Calculated properties

- InGa5Al2O12 [P1]: MACE-MPA-0 (machine-learned potential) speed of sound (shear waves, polycrystal) 3.561 km/s, elastic Debye temperature θD 544.7 K
- RbK2Cu3Cl6 [C2/m]: PBEsol speed of sound (shear waves, polycrystal) 0.800 km/s, elastic Debye temperature θD 81.59 K
- MgZn5S2Se2Te2 [C2]: MACE-MPA-0 (machine-learned potential) speed of sound (shear waves, polycrystal) 2.142 km/s, elastic Debye temperature θD 243.9 K
- PtCd₃ [P4/mmm]: PBEsol (remark: doubtful: two programs disagree under PBEsol) speed of sound (shear waves, polycrystal) 1.274 km/s, elastic Debye temperature θD 161.9 K
- CdZn₃S₂Te₂ [Pm]: PBEsol speed of sound (shear waves, polycrystal) 2.123 km/s, elastic Debye temperature θD 242.7 K
- Ba2SrCaS4 [Cmmm]: SevenNet-l3i5 (machine-learned potential) speed of sound (shear waves, polycrystal) 2.509 km/s, elastic Debye temperature θD 267.7 K
- YLu₂Cd₃ [P3̄m1]: PET-OMat-S (machine-learned potential) speed of sound (shear waves, polycrystal) 1.849 km/s, elastic Debye temperature θD 209.1 K
- Ba₂CuAgO₃ [Cm]: PBEsol speed of sound (shear waves, polycrystal) 1.769 km/s, elastic Debye temperature θD 213.5 K
- Ti₈Mg₃Cd [C2/m]: r²SCAN speed of sound (shear waves, polycrystal) 3.276 km/s, elastic Debye temperature θD 409.7 K
- K₂CaH₃F [Immm]: PBEsol+D4 speed of sound (shear waves, polycrystal) 3.092 km/s, elastic Debye temperature θD 384.3 K
- Cu₂Al₂SSe₃ [C2]: PBEsol speed of sound (shear waves, polycrystal) 2.596 km/s, elastic Debye temperature θD 316.6 K
- RbCdYBr₃Cl₃ [P1]: PET-MAD-S 1.6 (machine-learned potential) speed of sound (shear waves, polycrystal) 1.256 km/s, elastic Debye temperature θD 127.7 K
- Al7PAs6 [R3m]: PBEsol speed of sound (shear waves, polycrystal) 3.383 km/s, elastic Debye temperature θD 397.1 K
- CrCo₂ [Fmmm]: PBEsol (remark: doubtful: it relaxed to a cell whose proportions differ from the given one's by over 8%) speed of sound (shear waves, polycrystal) 3.872 km/s, elastic Debye temperature θD 591.7 K
- Ni5PdCu2 [I4/mmm]: PBEsol speed of sound (shear waves, polycrystal) 2.953 km/s, elastic Debye temperature θD 440.1 K
- InAl₄As₄Sb [R3m]: PBEsol speed of sound (shear waves, polycrystal) 2.815 km/s, elastic Debye temperature θD 318.9 K